Calculated properties

Compound	Space group	Case	Method	Remark	Result
Ti2In3 intermetallic	P4/m	(100) face, film thickness 10.1 Å	DFT (PBEsol)	-	near-Fermi-level density of states (DOS, window half-width ≈ 0.2 eV) 0.886 states/eV per atom
SrCo2Ga5	Immm	-	r2SCAN+rVV10	-	near-Fermi-level density of states (DOS, window half-width ≈ 0.2 eV) 0.561 states/eV per atom
yttrium germanide (YGe)	Pnma	(100) face, film thickness 15.8 Å	r2SCAN meta-GGA	-	near-Fermi-level density of states (DOS, window half-width ≈ 0.2 eV) 0.582 states/eV per atom
vanadium selenide (V2Se3)	C2/m	-	rev-vdW-DF2	-	near-Fermi-level density of states (DOS, window half-width ≈ 0.2 eV) 0.415 states/eV per atom
La4AuBr5	C2/m	-	vdW-DF2	-	near-Fermi-level density of states (DOS, window half-width ≈ 0.2 eV) 0.623 states/eV per atom
SrRuIrSi2	I-4m2	(100) surface, 6.2 Å film	DFT-LDA	-	near-Fermi-level density of states (DOS, window half-width ≈ 0.2 eV) 0.648 states/eV per atom
BaY3Ru intermetallic	-	film with its surfaces parallel to the (001) planes, thickness: approx. 13 Å, indexing: ordered cell	vdW-DF-cx	-	near-Fermi-level density of states (DOS, window half-width ≈ 0.2 eV) 1.070 states/eV per atom
TaAuAl intermetallic	P4/nmm	(100) face, film thickness 8.5 Å	TASK	-	near-Fermi-level density of states (DOS, window half-width ≈ 0.2 eV) 0.485 states/eV per atom
WRuCu2Al6 intermetallic	Amm2	-	DFT-LDA	-	near-Fermi-level density of states (DOS, window half-width ≈ 0.2 eV) 0.447 states/eV per atom
zinc rhodium fluoride (ZnRhF6)	R-3	(10-10) face, film thickness 4.3 Å	DFT (PBEsol)	-	near-Fermi-level density of states (DOS, window half-width ≈ 0.2 eV) 0.802 states/eV per atom; spin polarisation near the Fermi level -88.81 %; largest local magnetic moment (spin contribution) 0.686 μ_B
Ca3MgIn4	P4/mmm	(110) surface, 7.9 Å film	r2SCAN meta-GGA	doubtful: the cell's symmetry or starting geometry may have kept it from a lower structure	near-Fermi-level density of states (DOS, window half-width ≈ 0.2 eV) 0.581 states/eV per atom
Ca3Mg4	I4/mmm	(101) surface, 11.1 Å film	TASK	doubtful	near-Fermi-level density of states (DOS, window half-width ≈ 0.2 eV) 0.557 states/eV per atom
La5P4Sb	C2/m	(100) surface, 12.4 Å film	OFR2	-	near-Fermi-level density of states (DOS, window half-width ≈ 0.2 eV) 0.226 states/eV per atom
MnCo2Al intermetallic	-	film with its surfaces parallel to the (110) planes, t ≈ 10 Å, outermost Al atoms replaced with Sn	DFT (PBEsol)	-	near-Fermi-level density of states (DOS, window half-width ≈ 0.2 eV) 0.853 states/eV per atom; spin polarisation near the Fermi level 34.68 %; largest local magnetic moment (spin contribution) 2.812 μ_B
AuAl intermetallic	Pnma	(010) face, film thickness 3.5 Å	r2SCAN meta-GGA	doubtful	near-Fermi-level density of states (DOS, window half-width ≈ 0.2 eV) 0.407 states/eV per atom
TiMo2 intermetallic	I4/mmm	(110) face, film thickness 11.0 Å	DFT-LDA	-	near-Fermi-level density of states (DOS, window half-width ≈ 0.2 eV) 0.951 states/eV per atom
AlSn4	-	(001) film, about 13 Å thick	HSE06 hybrid DFT	doubtful	near-Fermi-level density of states (DOS, window half-width ≈ 0.2 eV) 0.404 states/eV per atom
BaMgAg intermetallic	I4/mmm	-	r2SCAN meta-GGA	-	near-Fermi-level density of states (DOS, window half-width ≈ 0.2 eV) 0.701 states/eV per atom
Au2Ni3Sn2 intermetallic	R-3m	(0001) face, film thickness 13.5 Å	r2SCAN meta-GGA	-	near-Fermi-level density of states (DOS, window half-width ≈ 0.2 eV) 0.444 states/eV per atom
hafnium vanadium nitride (Hf4VN4)	I4/m	-	r2SCAN-L	-	near-Fermi-level density of states (DOS, window half-width ≈ 0.2 eV) 0.378 states/eV per atom
In2 Pd2 Rh1 Sn1 Y3	Amm2	-	HSE12s	-	near-Fermi-level density of states (DOS, window half-width ≈ 0.2 eV) 0.557 states/eV per atom
D019 WIr3	-	(10-11) face, film thickness 9.7 Å	r2SCAN meta-GGA	doubtful	near-Fermi-level density of states (DOS, window half-width ≈ 0.2 eV) 0.760 states/eV per atom
ZrMo2SiC4	P3m1	(11-20) surface, 3.4 Å film	AM05	-	near-Fermi-level density of states (DOS, window half-width ≈ 0.2 eV) 0.635 states/eV per atom
TaRhAl2	P4/mmm	-	HSEsol	-	near-Fermi-level density of states (DOS, window half-width ≈ 0.2 eV) 0.252 states/eV per atom